Simulation summary

Crystal & Case & Method & Remark & Result \\
\hline
dissociation of adsorbed SiH$_2$I$_2$ into adsorbed SiH$_2$I and I on the Si-terminated C54-TiSi$_2$(111) surface precovered with 4.4 CH$_3$CH(CH$_3$)O/nm² & 1.36 nm² surface supercell & harmonic transition-state theory on r2SCAN+rVV10//rev-vdW-DF2 & the same calculation in rev-vdW-DF2 missed its lab check on clean surfaces' barriers; the surface itself rearranges; the layer rearranges into a higher form than its reference, and a lower one may exist; the layer has a lower arrangement that the search missed; counts from the reactant's rearranged layer; the top may be too high, as its layer is in a higher form than the reactant's; the search may have missed a lower arrangement of the layer; getting through the layer probably has a higher barrier; no saddle, and the path may rise further & log10 of the backward rate constant in s⁻¹ (300 °C, per site at unit coverages) 1.4 \\
elementary step H$_2$O(ads) + F(ads) → HF(ads) + OH(ads) on η2-CuAl(001) (Al/Cu termination, axes b < c < a) & - & harmonic transition-state theory on r2SCAN+rVV10//rev-vdW-DF2 & the same calculation in rev-vdW-DF2 missed its lab check on barriers & log10 of the backward rate constant in s⁻¹ (300 °C, per site at unit coverages) 12.2 \\
reaction Si$_3$H$_8$* → SiH$_3$SiH$_2$SiH$_2$* + H* on Ru/Si-terminated CsCl-type RuSi(110) with 2.1 trimethylenemethane (tmm) per nm² preadsorbed & 0.97 nm² cell, tmm: trimethylenemethane & harmonic transition-state theory on rev-vdW-DF2 & this method missed its lab check on clean surfaces' barriers; the surface itself rearranges; an adsorbate has partly split & log10 of the backward rate constant in s⁻¹ (300 °C, per site at unit coverages) -0.1 \\
the reaction N2O* → N2* + O* on Mo(110) precovered with 1.8 CH2CHCHCH2 per nm² & 1.12 nm² cell & harmonic transition-state theory on r2SCAN+rVV10//rev-vdW-DF2 & the same calculation in rev-vdW-DF2 missed its lab check on clean surfaces' barriers; the layer has a lower arrangement that the search missed; the layer rearranges into a higher form than its reference, and a lower one may exist; no saddle, as the path falls straight to the products & log10 of the backward rate constant in s⁻¹ (300 °C, per site at unit coverages) -19.4; log10 of the reaction probability per collision from the gas (300 °C, if the layer doesn't block it) 0.0 \\
the reaction SiH3CH3* → CH3* + SiH3* on Si-terminated tetragonal MoSi2(112) precovered with 4.0 N(CH3)2 per nm² & 1.24 nm² cell & harmonic transition-state theory on r2SCAN+rVV10//rev-vdW-DF2 & the same calculation in rev-vdW-DF2 missed its lab check on clean surfaces' barriers; an adsorbed state may be short-lived; the barrier may be too low, as DFT didn't follow the whole path & log10 of the backward rate constant in s⁻¹ (300 °C, per site at unit coverages) -4.5 \\
decomposition of SiH$_2$Cl$_2$* to SiH$_2$Cl* + Cl* over silicon-terminated TaSi$_2$(10$\bar{1}$2) with preadsorbed iodine (6.5 atoms/nm²) & 1.53 nm² surface supercell & harmonic transition-state theory on RPBE//rev-vdW-DF2 & the surface itself rearranges; an adsorbed state may be short-lived; the layer rearranges into a higher form than its reference, and a lower one may exist; the search may have missed a lower arrangement of the layer & log10 of the backward rate constant in s⁻¹ (300 °C, per site at unit coverages) 9.3 \\
decomposition of Si$_2$H$_6$* to SiH$_3$SiH$_2$* + H* over silicon-terminated NiSi$_2$(111) with preadsorbed nickel (15.6 atoms/nm²) & 1.15 nm² surface supercell & harmonic transition-state theory on optB88-vdW//rev-vdW-DF2 & the same calculation in rev-vdW-DF2 missed its lab check on clean surfaces' barriers; the surface itself rearranges & log10 of the backward rate constant in s⁻¹ (300 °C, per site at unit coverages) 8.7; log10 of the reaction probability per collision from the gas (300 °C) 0.0 \\
reaction Ru(chd)(CO)3* → Ru(cyclo[CH2CHCHCHCHCH])(CO)3* + H* on Ru(10-15) & chd: 1,3-cyclohexadiene & harmonic transition-state theory on optB88-vdW//rev-vdW-DF2 & the same calculation in rev-vdW-DF2 missed its lab check on barriers; an adsorbate's ring lies on the surface, and has nearly left its metal; the barrier may be far too high, as the path may not begin at the reactant's lowest pose; it probably has a faster way to split & log10 of the backward rate constant in s⁻¹ (300 °C, per site at unit coverages) -6.1 \\
surface reaction Al(CH$_3$CH(CH$_2$)CH$_3$)(C5H5)* → Al(CH$_3$CH(CH$_2$)CH$_3$)* + C5H5* on RuAl(110) (Al/Ru termination) & - & harmonic transition-state theory on rev-vdW-DF2 & this method missed its lab check on barriers & log10 of the backward rate constant in s⁻¹ (300 °C, per site at unit coverages) 8.1 \\
dissociation of adsorbed SiH$_3$N(C(CH$_3$)(NCH(CH$_3$)$_2$))(CH(CH$_3$)$_2$) into adsorbed iPr-amd and adsorbed SiH$_3$ on Co/Si-terminated CoSi$_2$(110) & iPr-amd: N,N'-diisopropylacetamidinate & harmonic transition-state theory on optB88-vdW//rev-vdW-DF2 & the same calculation in rev-vdW-DF2 missed its lab check on barriers; the path may rise further; it probably has a faster way to split; only an estimate, as no saddle converged & log10 of the backward rate constant in s⁻¹ (300 °C, per site at unit coverages) -2.1; log10 of the reaction probability per collision from the gas (300 °C) -0.9 \\
Langmuir–Hinshelwood step acac(a) + N$_2$H$_4$(a) → Hacac(a) + NH$_2$NH(a) over Pt(111) & Hacac: acetylacetone (enol), acac: acetylacetonate & harmonic transition-state theory on rev-vdW-DF2 & this method missed its lab check on barriers & log10 of the backward rate constant in s⁻¹ (300 °C, per site at unit coverages) 10.4 \\
surface reaction Si$_3$H$_8$(ads) → SiH$_3$SiHSiH$_3$(ads) + H(ads) on Co/Si-terminated CoSi(100) initially covered with PF$_3$ at 4.3 per nm² & 1.17 nm² surface supercell & harmonic transition-state theory on r2SCAN+rVV10//rev-vdW-DF2 & the same calculation in rev-vdW-DF2 missed its lab check on clean surfaces' barriers; an adsorbate has partly split; the slab's lower magnetic state isn't used; further bonds break past the saddle & log10 of the backward rate constant in s⁻¹ (300 °C, per site at unit coverages) 2.2 \\
decomposition of chemisorbed OH into hydrogen and oxygen adatoms on Rh(111) pre-covered with 9.9 oxygen atoms per nm² & 1.01 nm² surface supercell & harmonic transition-state theory on r2SCAN+rVV10//rev-vdW-DF2 & the same calculation in rev-vdW-DF2 missed its lab check on clean surfaces' barriers; the layer rearranges into a higher form than its reference, and a lower one may exist; the search may have missed a lower arrangement of the layer; the slab's lower magnetic state isn't used & log10 of the backward rate constant in s⁻¹ (300 °C, per site at unit coverages) 5.8 \\
Ni(TMEDA)Cl$_2$* + Al(CH$_3$)$_3$* → Ni(TMEDA)Cl* + Al(CH$_3$)$_3$Cl* on Al-terminated NiAl(100) & tmeda: tetramethylethylenediamine & harmonic transition-state theory on r2SCAN+rVV10//rev-vdW-DF2 & the same calculation in rev-vdW-DF2 missed its lab check on barriers; a bond is so stretched that an adsorbate may be little more than its pieces; the barrier may be far too high, as the path may not begin at the reactant's lowest pose; only an estimate, as no saddle converged & log10 of the backward rate constant in s⁻¹ (300 °C, per site at unit coverages) 10.1 \\
decomposition of adsorbed Si$_3$H$_8$ to adsorbed SiH$_3$SiH$_2$SiH$_2$ and adsorbed H on silicon-terminated tetragonal WSi$_2$(112) with 14.5 extra silicon atoms preadsorbed per square nanometer & 1.24 nm² surface supercell & harmonic transition-state theory on RPBE//rev-vdW-DF2 & the surface itself rearranges; an adsorbed state may be short-lived; the barrier may be far too high, as the path may not begin at the reactant's lowest pose; the search may have missed a lower arrangement of the layer & log10 of the backward rate constant in s⁻¹ (300 °C, per site at unit coverages) -1.5 \\
the reaction Ir(cod)(Cp)* + O* → Ir(Cp)* + cyclo[CH(O)CH2CH2CHCHCH2CH2CH]* on Ir(211) & cod: 1,5-cyclooctadiene & harmonic transition-state theory on rev-vdW-DF2 & this method missed its lab check on barriers; the saddle is only one stage's, and another may be higher; the barrier may be far too high, as the path may not begin at the reactant's lowest pose; DFT didn't follow the whole path & log10 of the backward rate constant in s⁻¹ (300 °C, per site at unit coverages) -23.3 \\
reaction [CH3][N]1[SiH2]2[N]([CH3])[C]12[CH3]* → cyclo[C(CH3)N(CH3)SiH2N(CH3)]* on Ni/Si-terminated NiSi(010) (axes b < a < c) & - & harmonic transition-state theory on optB88-vdW//rev-vdW-DF2 & the same calculation in rev-vdW-DF2 missed its lab check on barriers; further bonds break past the saddle & log10 of the backward rate constant in s⁻¹ (300 °C) 8.0 \\
the reaction Al(CH3CH(CH2)CH3)(EtCp)* → Al(EtCp)* + CH3CH(CH2)CH3* on Al-terminated Ni2Al3(10-11) & - & harmonic transition-state theory on optB88-vdW//rev-vdW-DF2 & the same calculation in rev-vdW-DF2 missed its lab check on barriers & log10 of the backward rate constant in s⁻¹ (300 °C, per site at unit coverages) 3.8 \\
SiH$_3$I(ads) → SiH$_2$I(ads) + H(ads) on clean Si-terminated ZrSi$_2$(021), axes c < a < b & - & harmonic transition-state theory on r2SCAN+rVV10//rev-vdW-DF2 & the same calculation in rev-vdW-DF2 missed its lab check on barriers; a pose with a barely broken bond is lower & log10 of the backward rate constant in s⁻¹ (300 °C, per site at unit coverages) -1.1 \\
SiH$_3$CH$_3$* → SiH$_2$CH$_3$* + H* step on PtSi(011) with Si termination, axes b < a < c, and 6.3 Cl per nm² preadsorbed & 1.58 nm² surface supercell & harmonic transition-state theory on RPBE//rev-vdW-DF2 & the surface itself rearranges & log10 of the backward rate constant in s⁻¹ (300 °C, per site at unit coverages) 9.1; log10 of the reaction probability per collision from the gas (300 °C, if the layer doesn't block it) -17.1 \\
HCHO* → HCO* + H* step on a θ-CuAl$_2$(101) slab with mixed Al/Cu termination & - & harmonic transition-state theory on optB88-vdW//rev-vdW-DF2 & the same calculation in rev-vdW-DF2 missed its lab check on barriers; the surface itself rearranges & log10 of the backward rate constant in s⁻¹ (300 °C, per site at unit coverages) 8.4 \\
reaction Co(CH3CH(CH2)CH3)(tmeda)Cl* → Co(tmeda)Cl* + CH3CH(CH2)CH3* on Al/Co-terminated CoAl(110) & tmeda: tetramethylethylenediamine & harmonic transition-state theory on rev-vdW-DF2 & this method missed its lab check on barriers; no saddle was found on the path; further bonds break past the saddle & log10 of the backward rate constant in s⁻¹ (300 °C, per site at unit coverages) 7.3 \\
reaction AlH(CH$_3$)$_2$* → AlH(CH$_3$)* + CH$_3$* on Al/Ir-terminated IrAl(110) precovered with 9.8 F per nm² & 1.02 nm² surface supercell & harmonic transition-state theory on RPBE//rev-vdW-DF2 & the surface itself rearranges; the layer rearranges into a higher form than its reference, and a lower one may exist; an adsorbed state may be short-lived; the layer has a lower arrangement that the search missed; the saddle has no imaginary mode on a rigid slab; the search may have missed a lower arrangement of the layer; may include a further rebuilding of the surface & log10 of the backward rate constant in s⁻¹ (300 °C, per site at unit coverages) 5.0 \\
reaction Al(CH3)3* → Al(CH3)2* + CH3* on Al-terminated γ-TiAl(110) precovered with 8.8 Cl per nm² & 1.37 nm² surface supercell & harmonic transition-state theory on RPBE//rev-vdW-DF2 & the surface itself rearranges; the layer rearranges into a lower form than its reference; the layer has a lower arrangement that the search missed; counts from the reactant's rearranged layer; the search may have missed a lower arrangement of the layer; may include a further rebuilding of the surface; the layer is metastable & log10 of the backward rate constant in s⁻¹ (300 °C, per site at unit coverages) 3.2 \\